Calculated properties

compound, symmetry, case, theory, result, observed
Sc8C3NCl4, "R-3m, rhombohedral", non-spin-polarized, r²SCAN, density ρ 3.66 g/cc; cohesive energy (E_coh) 5.57 eV/atom; density of states at the Fermi level 0.425 per eV per atom, -
In2SnS, "I-42d, tetragonal", -, r2SCAN+rVV10, density ρ 5.16 g/cc; signed distance to the hull of all other phases (positive above) 80 meV per atom; cohesive energy (E_coh) 3.22 eV/atom; density of states at the Fermi level 0.00 per eV per atom, -
Y2Al3Si, "Pmm2, orthorhombic", -, r²SCAN, density ρ 3.77 g/cc; signed distance to the hull of all other phases (positive above) 44 meV per atom; cohesive energy (E_coh) 4.53 eV/atom; density of states at the Fermi level 0.37 per eV per atom, -
Ag3Hg2In3Se8, "P-4, tetragonal", -, r2SCAN+rVV10, density ρ 6.32 g/cc; signed distance to the hull of all other phases (positive above) 8 meV per atom; cohesive energy (E_coh) 2.96 eV/atom, -
Na6BeO4, P63mc, -, r2SCAN+rVV10, density ρ 2.78 g/cc; signed distance to the hull of all other phases (positive above) 18 meV per atom; cohesive energy (E_coh) 3.70 eV/atom, -
Sc2SiTe, "R-3m, rhombohedral", -, r2SCAN+rVV10, density ρ 4.45 g/cc; signed distance to the hull of all other phases (positive above) 48 meV per atom; cohesive energy (E_coh) 5.02 eV/atom; density of states at the Fermi level 0.15 per eV per atom, -
Ti6ON2, P42/mnm, -, r2SCAN+rVV10, density ρ 5.02 g/cc; signed distance to the hull of all other phases (positive above) 11 meV per atom; cohesive energy (E_coh) 6.33 eV/atom; density of states at the Fermi level 0.41 per eV per atom, -
Y3HgTe2, P-3m1, -, r2SCAN+rVV10, density ρ 6.98 g/cc; signed distance to the hull of all other phases (positive above) 29 meV per atom; cohesive energy (E_coh) 4.37 eV/atom; density of states at the Fermi level 0.40 per eV per atom, -
ZnTiN2 (zinc titanium nitride), "R-3m, rhombohedral", -, r²SCAN, density ρ 5.98 g/cc; signed distance to the hull of all other phases (positive above) 112 meV per atom; cohesive energy (E_coh) 4.89 eV/atom, -
Ge3Si13, "P1, triclinic", -, r²SCAN, density ρ 2.94 g/cc; signed distance to the hull of all other phases (positive above) 5 meV per atom; cohesive energy (E_coh) 4.52 eV/atom, -
Cu2CdGeSeS3, "Cm, monoclinic", -, r²SCAN, density ρ 4.92 g/cc; signed distance to the hull of all other phases (positive above) 14 meV per atom; cohesive energy (E_coh) 3.51 eV/atom, -
CaCu4Al6, "P-6m2, hexagonal", -, r²SCAN, density ρ 4.44 g/cc; signed distance to the hull of all other phases (positive above) 21 meV per atom; cohesive energy (E_coh) 3.86 eV/atom; density of states at the Fermi level 0.27 per eV per atom, -
ThCoGa, "P-62m, hexagonal", -, r²SCAN, density ρ 10.77 g/cc; signed distance to the hull of all other phases (positive above) 25 meV per atom; cohesive energy (E_coh) 4.95 eV/atom; density of states at the Fermi level 0.66 per eV per atom, -
Na3SF, "Pnma, orthorhombic", -, r2SCAN+rVV10, density ρ 2.35 g/cc; signed distance to the hull of all other phases (positive above) 33 meV per atom; cohesive energy (E_coh) 3.39 eV/atom, -
Cu3Co3Te2O12, R-3, -, r2SCAN+U, density ρ 6.14 g/cc; signed distance to the hull of all other phases (positive above) 6 meV per atom, -
Ca3Ga2Ge4O14 (calcium gallogermanate), "C2, monoclinic", -, r²SCAN, density ρ 4.56 g/cc; signed distance to the hull of all other phases (positive above) 32 meV per atom; cohesive energy (E_coh) 5.24 eV/atom, -
Mg2Hg3Se5, "I-4m2, tetragonal", -, r²SCAN, density ρ 6.18 g/cc; signed distance to the hull of all other phases (positive above) 17 meV per atom; cohesive energy (E_coh) 2.47 eV/atom, -
TbThC, "R3m, rhombohedral", -, r2SCAN+D4, density ρ 9.33 g/cc; signed distance to the hull of all other phases (positive above) 4 meV per atom; density of states at the Fermi level 0.29 per eV per atom, -
Li4Ti11O24, "P1, triclinic", -, r²SCAN, density ρ 3.71 g/cc; signed distance to the hull of all other phases (positive above) 38 meV per atom; cohesive energy (E_coh) 6.38 eV/atom, -
In2TeSe2, "Cc, monoclinic", -, r²SCAN, density ρ 5.31 g/cc; signed distance to the hull of all other phases (positive above) 16 meV per atom; cohesive energy (E_coh) 3.03 eV/atom, -
TmZr2Pd9, "P4/mmm, tetragonal", -, r²SCAN, density ρ 11.21 g/cc; signed distance to the hull of all other phases (positive above) -2 meV per atom; density of states at the Fermi level 0.11 per eV per atom, -
Cu3Ga, "P6_3/mmc, hexagonal", -, r²SCAN, density ρ 8.91 g/cc; signed distance to the hull of all other phases (positive above) -4 meV per atom; cohesive energy (E_coh) 3.74 eV/atom; density of states at the Fermi level 0.30 per eV per atom, -
NaNbO3, Pnma, -, r²SCAN, density ρ 4.22 g/cc; signed distance to the hull of all other phases (positive above) 159 meV per atom; cohesive energy (E_coh) 5.79 eV/atom, "NaNbO3 (orthorhombic, Pbcm): density 4.55 g/cm³"
Pb7AuSn8Te16, "Cm, monoclinic", non-spin-polarized, HSEsol, density ρ 7.48 g/cc, -
Pr3BiO4Br4, "P4mm, tetragonal", -, r²SCAN, density ρ 6.43 g/cc; signed distance to the hull of all other phases (positive above) -6 meV per atom, -
Nb3O, "R-3c, rhombohedral", -, r²SCAN, density ρ 8.22 g/cc; signed distance to the hull of all other phases (positive above) 142 meV per atom; cohesive energy (E_coh) 6.50 eV/atom; density of states at the Fermi level 0.62 per eV per atom, -
alpha-divanadium pentoxide, -, -, r2SCAN+U, density ρ 3.38 g/cc; signed distance to the hull of all other phases (positive above) 11 meV per atom, "density 3.36 g/cm³ (shcherbinaite, synthetic)"
Pb8Zr7SnO24, "Pm-3m, cubic", -, r2SCANh, density ρ 8.19 g/cc; signed distance to the hull of all other phases (positive above) 96 meV per atom, -
Sr3Pt2Zn, Pnma, -, PBEsol, density ρ 7.41 g/cc; signed distance to the hull of all other phases (positive above) 15 meV per atom; density of states at the Fermi level 0.43 per eV per atom, -
DySbTe3, R3m, -, HSE06+D3, density ρ 7.18 g/cc; signed distance to the hull of all other phases (positive above) 64 meV per atom, -
SrPbTi2O6, "Amm2, orthorhombic", -, r²SCAN, density ρ 6.52 g/cc; signed distance to the hull of all other phases (positive above) 6 meV per atom; cohesive energy (E_coh) 6.10 eV/atom, -
Ti4CuGa5, "P4/mmm, tetragonal", -, r²SCAN, density ρ 6.70 g/cc; signed distance to the hull of all other phases (positive above) 42 meV per atom; cohesive energy (E_coh) 4.12 eV/atom; density of states at the Fermi level 0.51 per eV per atom, -